Computed values

compound  space group  theory  result
monoclinic Cd6Te3S2Se  Cm  PBEsol  density 5.573 g/cm³; mean distance to the nearest neighbour 2.622 Å; lattice constant a 16.25 Å; lattice constant b 4.389 Å; lattice constant c 10.41 Å; β of the conventional cell 105.5 °
monoclinic Al3GaSb2Bi2  C2  PBE  density 5.313 g/cm³; mean distance to the nearest neighbour 2.724 Å; lattice constant a 14.15 Å; lattice constant b 6.334 Å; lattice constant c 6.334 Å; β of the conventional cell 116.6 °
PbCdSnSe3  Cm  PBEsol  density 7.261 g/cm³; mean distance to the nearest neighbour 2.893 Å; lattice constant a 18.23 Å; lattice constant b 4.178 Å; lattice constant c 8.337 Å; β of the conventional cell 103.5 °
orthorhombic ordered Zr0.75Ti0.25O2  C222  PBE  density 4.496 g/cm³; mean distance to the nearest neighbour 2.025 Å; lattice constant a 5.610 Å; lattice constant b 10.54 Å; lattice constant c 5.618 Å; mean distance from Ti to its 6 nearest neighbours 1.997 Å
tetragonal ordered BeSe0.5S0.5  P-4m2  PBE  density 3.358 g/cm³; mean distance to the nearest neighbour 2.161 Å; mean distance from Se to its 4 nearest neighbours 2.221 Å; mean distance from S to its 4 nearest neighbours 2.141 Å
rhombohedral Sb3As  R-3m  PBE  density 6.089 g/cm³; mean distance to the nearest neighbour 2.755 Å; lattice constant a 8.487 Å; lattice constant c 11.55 Å; mean distance from Sb to its 3 nearest neighbours 2.883 Å; mean distance from As to its 3 nearest neighbours 2.755 Å
CaSnGeO5  C2/c  PBEsol  density 5.021 g/cm³; mean distance to the nearest neighbour 1.880 Å; lattice constant a 6.786 Å; lattice constant b 9.113 Å; lattice constant c 7.265 Å; β of the conventional cell 113.5 °
trigonal Ga3AlIn2N6  P31m  PBEsol  density 6.101 g/cm³; mean distance to the nearest neighbour 1.950 Å; lattice constant a 5.692 Å; lattice constant c 5.333 Å; mean distance from Al to its 4 nearest neighbours 1.877 Å; mean distance from In to its 4 nearest neighbours 2.127 Å